DFT results

## Zr diffusion along the Σ13 (320)[001] symmetric tilt grain boundary in fcc Cu
r2SCAN results
remark: this method missed its lab check; may depend on the cell's width
activation energy difference relative to bulk diffusion, along the easiest direction: -0.08 eV
effective boundary activation energy with segregation, Q_gb + E_seg, minus the bulk activation energy (lowest-Q direction): -1.37 eV

## Nb self-diffusion along the Σ3 (112)[1-10] symmetric tilt grain boundary in bcc Nb
r2SCAN results
remark: this method missed its lab check; may depend on the cell's width
activation energy difference relative to bulk diffusion, along the easiest direction: -0.29 eV

## Si diffusion along the Σ7 (321)[-111] symmetric tilt grain boundary in fcc Rh
r2SCAN results
remark: this method missed its lab check; may depend on the cell's width
activation energy difference relative to bulk diffusion, along the easiest direction: -0.73 eV
effective boundary activation energy with segregation, Q_gb + E_seg, minus the bulk activation energy (lowest-Q direction): -1.58 eV

## Pd diffusion along the coincidence interface of Cu(111) with Ti-terminated TiN(111), matched at 4:3 surface cells, rotated by 30°, TiN strained by -2.4% and -2.4%
r2SCAN results
remark: this method missed its lab check; an idealized interface; may depend on the cell's width
activation energy difference relative to bulk diffusion, along the easiest direction: -0.48 eV
effective boundary activation energy with segregation, Q_gb + E_seg, minus the bulk activation energy (lowest-Q direction): -0.74 eV